Computed values

transition-state theory on RPBE with r²SCAN+rVV10's prefactor predicts that a single Ru adatom on Cu(111) with 0.25 ML Mg substituted into the top layer (remark: not checked against measurements; functionals disagree on its spin; the added element's arrangement is assumed; the prefactor is assumed, and may be tenfold off) has a single-path rate of place exchange between adatom and surface atom at 25 °C of 100 s⁻¹, a single-path rate of place exchange between adatom and surface atom at 100 °C of 13000 s⁻¹, a single-path rate of place exchange between adatom and surface atom at 250 °C of 3.4e+06 s⁻¹ and a single-path rate of place exchange between adatom and surface atom at 400 °C of 7.3e+07 s⁻¹.
transition-state theory on RPBE predicts that one W atom adsorbed on the Al(111) slab with an applied equibiaxial tensile strain of 1.5% (remark: not checked against measurements; the prefactor is assumed, and may be tenfold off; only a scale, as the barrier is under 3 kT) has a single-path rate of place exchange between adatom and surface atom at 250 °C of 1e+12 s⁻¹ and a single-path rate of place exchange between adatom and surface atom at 400 °C of 2.2e+12 s⁻¹.
transition-state theory on RPBE with r²SCAN+rVV10's prefactor predicts that an In adatom on Pt(100) (remark: the same calculation in r2SCAN+rVV10 missed its lab check on barriers; the prefactor is assumed, and may be tenfold off) has a single-path rate of place exchange between adatom and surface atom at 25 °C of 2000 s⁻¹, a single-path rate of place exchange between adatom and surface atom at 100 °C of 150000 s⁻¹, a single-path rate of place exchange between adatom and surface atom at 250 °C of 2.1e+07 s⁻¹ and a single-path rate of place exchange between adatom and surface atom at 400 °C of 3.2e+08 s⁻¹.
transition-state theory on RPBE with r²SCAN+rVV10's prefactor gives a single Bi adatom on Mo(211) (remark: the same calculation in r2SCAN+rVV10 missed its lab check on barriers; the prefactor is assumed, and may be tenfold off) a single-path rate of place exchange between adatom and surface atom at 25 °C of 5.9e-15 s⁻¹, a single-path rate of place exchange between adatom and surface atom at 100 °C of 1.1e-09 s⁻¹, a single-path rate of place exchange between adatom and surface atom at 250 °C of 0.0012 s⁻¹ and a single-path rate of place exchange between adatom and surface atom at 400 °C of 2.7 s⁻¹.
transition-state theory on r²SCAN+rVV10 gives a single adsorbed nickel atom on a pseudomorphic nickel double layer supported on Ru(0001) (remark: not checked against measurements; a lower route may have been missed; it's partly embedded in the top layer; the added element's arrangement is assumed; the prefactor is assumed, and may be tenfold off) a single-path rate of place exchange between adatom and surface atom at 25 °C of 4.4e+10 s⁻¹ and a single-path rate of place exchange between adatom and surface atom at 100 °C of 1.5e+11 s⁻¹.
transition-state theory on r²SCAN+rVV10 with PBEsol's prefactor gives a Cr adatom on Pd(100) (remark: this method missed its lab check on barriers; the slab's magnetism may be an artefact; the prefactor is assumed, and may be tenfold off) a single-path rate of place exchange between adatom and surface atom at 25 °C of 28 s⁻¹, a single-path rate of place exchange between adatom and surface atom at 100 °C of 4900 s⁻¹, a single-path rate of place exchange between adatom and surface atom at 250 °C of 1.8e+06 s⁻¹ and a single-path rate of place exchange between adatom and surface atom at 400 °C of 4.8e+07 s⁻¹.